First-principles data

PET-OMat-S (machine-learned potential) run on NbSi2Ta2 (space group P4/mbm, No. 127) finished: B0 = 195 GPa
GGA-PBEsol run on wurtzite AlN finished: B0 = 202 GPa; vs expt.: bulk modulus = 194 GPa (4-coordinated)
MACE-MPA-0 (machine-learned potential) run on CdMg2STe4Zn2 (space group Cm, No. 8) finished: B0 = 42 GPa
HSE06 run on La3MgO (space group Pm-3m, No. 221) finished: B0 = 57 GPa
GGA-PBEsol run on Sr5Se4Te (space group Immm) finished: B0 = 43 GPa
LDA run on CsKSiTe4Zn (space group I222, No. 23) finished: B0 = 24 GPa
r²SCAN run on GdLiO2 (space group R-3m) finished: B0 = 100 GPa
GFN1-xTB (tight binding) run on Ga9NAs8 (space group P31m) finished: B0 = 59 GPa
AM05 run on Ba4HIN2 (space group R-3m, No. 166) finished: B0 = 36 GPa
PET-OMat-S (machine-learned potential) run on AlCu2GaS2Se2 (space group P1, No. 1) finished: B0 = 70 GPa
PET-MAD-S 1.6 (machine-learned potential) run on KTlBa2Br6 (space group R3) finished: B0 = 16 GPa
PET-OMAD-S (machine-learned potential) run on GaV2 (space group I4/mmm, No. 139) finished: B0 = 158 GPa
r²SCAN run on In2S2SnTe3 (space group P1, No. 1) finished: B0 = 14 GPa
WC run on Ca2CuGa (space group Fm-3m) finished: B0 = 45 GPa
GGA-PBEsol run on MgRb2Sb2Sr (space group P-4m2, No. 115) finished: B0 = 20 GPa
PET-OMat-S (machine-learned potential) run on Al7Ti (space group Fm-3m, No. 225) finished: B0 = 92 GPa
GGA-PBEsol run on AlC2CsO6 (space group R-3, No. 148) finished: B0 = 63 GPa
SevenNet-l3i5 (machine-learned potential) run on CN2Nb2Ti (space group Cm, No. 8) finished: B0 = 261 GPa
GGA-PBEsol run on InMg2Zr (space group P4/mmm, No. 123) finished: B0 = 59 GPa
HSE06 run on BaSrNi2Si2 (space group P4mm) finished: B0 = 30 GPa
GGA-PBEsol run on Al4HgIn3Zn4 (space group I4mm, No. 107) finished: B0 = 65 GPa
GGA-PBEsol run on Mg3Si2Sr (space group Pn-3m, No. 224) finished: B0 = 44 GPa
r²SCAN run on AlPSi (space group R3m, No. 160) finished: B0 = 91 GPa
GGA-PBEsol run on AsIn3PSb (space group Cm, No. 8) finished: B0 = 54 GPa
GGA-PBEsol run on Ag4CoSn (space group C2/m, No. 12) finished: B0 = 117 GPa
PET-OMat-S (machine-learned potential) run on AlAs4In4P (space group Imm2, No. 44) finished: B0 = 54 GPa
PET-OMAD-S (machine-learned potential) run on Al4BiNP2 (space group Pmm2, No. 25) finished: B0 = 82 GPa
MACE-MPA-0 (machine-learned potential) run on CaMnP2V (space group I-4m2, No. 119) (remark: doubtful: it relaxed to a cell whose proportions differ from the given one's by over 8%) finished: B0 = 53 GPa
PET-OMat-S (machine-learned potential) run on RuTaV3W (space group Imm2, No. 44) finished: B0 = 218 GPa
PET-OMAD-S (machine-learned potential) run on CuMgPdY (space group F-43m, No. 216) finished: B0 = 83 GPa
vdW-DF2 run on AsCuIn2Te2 (space group I-4m2, No. 119) finished: B0 = 34 GPa
PET-OMat-S (machine-learned potential) run on SiTe8V4 (space group F-43m, No. 216) finished: B0 = 37 GPa